ZrHg3 (Pm-3m) by PBEsol → mass density 13.87 g/cm³, energy relative to competing phases -28 meV atom⁻¹, D(E_F) 0.83 per eV per atom
Ag5Sn2 (C2/m) by r²SCAN → net spin moment 0.00 μB/atom
SbTe2(11-22) (P-3m1) by r²SCAN+D4 (remark: perhaps lowered by a distortion) → surface energy 0.21 J/m^2
(NO2)SbF6 (Cmmm) by HSE06 → calculated smallest direct band-gap energy E_g,dir 5.83 eV, calculated band-gap energy (incl. SOC) 5.75 eV
barium calcium niobate (P-3m1) by HSE06 → calculated smallest direct band-gap energy E_g,dir 4.43 eV, calculated band-gap energy (incl. SOC) 4.29 eV
stetindite (cerium(IV) orthosilicate) by the study of doping limits (r²SCAN, against HSE06's band edges) → n-type pinning energy below the CBM -1.11 eV, p-type doping limit above the VBM 1.23 eV
Lu4Zr3O12(20-1) (P-1) by r²SCAN → surface energy 1.25 J/m^2
Bi2In4O9 (Pbam) by r²SCAN → modulus of rigidity 35 GPa, Young's modulus 90 GPa
Ra3Bi2O8 (R-3m) by r²SCAN → volume 19.6 Å³/atom
Cd2MnO4 (Pbam), element: Mn by r²SCAN+U+V (U and V by linear response) → maximum atomic moment m_max within r²SCAN+U+V 3.00 Bohr magnetons
AuZn4 (I4/m) by r²SCAN → volume 14.6 Å³/atom
Co5Pt2 (C2/m), (112) surface by r²SCAN → surface energy 1.91 J/m^2